Simulation summary

With DFT (r2SCAN), we obtain for the point defect Be_Si in alpha-quartz silica (remark: this charge state isn't settled) a nearest-neighbor Be-O distance (charge state +3) of 1.53 Å, a distance of the Be atom from the lattice site, charge +3 of 2.23 Å, a nearest-neighbor Be-O distance (charge state +2) of 1.46 Å, a distance of the Be atom from the lattice site, charge +2 of 1.84 Å, a nearest-neighbor Be-O distance (charge state 0) of 1.58 Å and a distance of the Be atom from the lattice site, charge 0 of 0.06 Å. Calculations on the point defect Be_Hf in monoclinic hafnium oxide [#14] with DFT (r2SCAN) (remark: this charge state isn't settled) yield a nearest-neighbor Be-O distance (charge state +2) of 1.68 Å, a distance of the Be atom from the lattice site, charge +2 of 0.83 Å, a nearest-neighbor Be-O distance (charge state +1) of 1.60 Å, a distance of the Be atom from the lattice site, charge +1 of 0.96 Å, a nearest-neighbor Be-O distance (charge state -1) of 1.53 Å and a distance of the Be atom from the lattice site, charge -1 of 1.08 Å. Calculations on the point defect Be_Sn in cassiterite (tin dioxide) with DD-RSH-CAM (remark: this charge state isn't settled) yield a nearest-neighbor Be-O distance (charge state +2) of 1.57 Å, a distance of the Be atom from the lattice site, charge +2 of 0.84 Å, a nearest-neighbor Be-O distance (charge state +1) of 1.60 Å, a distance of the Be atom from the lattice site, charge +1 of 0.82 Å, a nearest-neighbor Be-O distance (charge state -1) of 1.59 Å and a distance of the Be atom from the lattice site, charge -1 of 0.97 Å.